1. V4SiTe4 (space group No. 55): r2SCAN+rVV10 modulus of rigidity (G) 18.8 GPa, Young modulus 45.9 GPa, Poisson's ratio ν 0.22, mass per unit volume 5.91 g/cm^3, modulus of hydrostatic compression 22.1 GPa, universal anisotropic index 3.1
2. Pd2ZnIn2 intermetallic (space group No. 71): DFT-r2SCAN modulus of rigidity (G) 33.8 GPa, Young modulus 91.9 GPa, Poisson's ratio ν 0.36, mass per unit volume 9.32 g/cm^3, modulus of hydrostatic compression 108 GPa, universal anisotropic index 0.40